Calculated properties

HSE06 hybrid DFT predicts that Ag16BiIn7B8S32 (I-4) has a total magnetic moment per atom of 0.0 Bohr magnetons per atom.
r2SCAN meta-GGA gives YCuAs₂ (P4/nmm) a total magnetic moment per atom of 0.0 Bohr magnetons per atom.
HSE06 hybrid DFT gives BiTiO₃Cl (Pnma) a total magnetic moment per atom of 0.0 Bohr magnetons per atom.
r2SCAN meta-GGA gives Zr4C2O (C2/m) a total magnetic moment per atom of 0.0 Bohr magnetons per atom.
r2SCAN meta-GGA gives Y₁₆FeW₇O₄₈ (P1) (remark: the magnetic order is undecided) a total magnetic moment per atom of 0.1 Bohr magnetons per atom.
r2SCAN meta-GGA gives Mg₂ZrIr₃ (Cmmm) a total magnetic moment per atom of 0.0 Bohr magnetons per atom.
r2SCAN+rVV10 predicts that NaZn₂GaTe₄ (I-42m) has a total magnetic moment per atom of 0.0 Bohr magnetons per atom.
HSE06 hybrid DFT predicts that La₂₄GaAl₇O₄₈ (Cm) has a total magnetic moment per atom of 0.0 Bohr magnetons per atom.
HSE06 hybrid DFT gives PTO (Pbam) a total magnetic moment per atom of 0.0 Bohr magnetons per atom.
r2SCAN+rVV10 gives In24MoAs7Te24 (Cm) (remark: the magnetic order is undecided) a total magnetic moment per atom of 0.0 Bohr magnetons per atom.
r2SCAN meta-GGA gives PtAg₄₀Au₁₅ (P1) a total magnetic moment per atom of 0.0 Bohr magnetons per atom.
r2SCAN+rVV10 predicts that SnGe₄Te₄Se (R3m) has a total magnetic moment per atom of 0.0 Bohr magnetons per atom.
r2SCAN meta-GGA gives Mg₃In₂S₆ (P-3m1) a total magnetic moment per atom of 0.0 Bohr magnetons per atom.
r2SCAN meta-GGA gives VFe2B4 (Immm) a total magnetic moment per atom of 0.0 Bohr magnetons per atom.
r2SCAN meta-GGA predicts that Ta2NiRh5 (Pbam) has a total magnetic moment per atom of 0.0 Bohr magnetons per atom.
DFT (PBEsol) gives Sr₂La₂O₅ (Cmcm) a total magnetic moment per atom of 0.0 Bohr magnetons per atom.
r2SCAN+rVV10 gives CsAsF6 (R-3) a total magnetic moment per atom of 0.0 Bohr magnetons per atom.
r2SCAN+rVV10 gives tetragonal potassium azide a total magnetic moment per atom of 0.0 Bohr magnetons per atom.
HSE06 hybrid DFT gives PbHfO3 (I4/m) a total magnetic moment per atom of 0.0 Bohr magnetons per atom.
r2SCAN meta-GGA predicts that Pt₅InGe (P4/mmm) has a total magnetic moment per atom of 0.0 Bohr magnetons per atom.
r2SCAN meta-GGA gives Mg₃Zn₁₁ (Immm) a total magnetic moment per atom of 0.0 Bohr magnetons per atom.
r2SCAN+rVV10 gives Ce₂Sn₅ (Cmmm) (remark: the magnetic order is undecided) a total magnetic moment per atom of 0.0 Bohr magnetons per atom.
r2SCAN meta-GGA predicts that BaThPd₂P₂ (P6₃/mmc) has a total magnetic moment per atom of 0.0 Bohr magnetons per atom.
r2SCAN meta-GGA gives ε-Bi2O3 (Pccn) a total magnetic moment per atom of 0.0 Bohr magnetons per atom.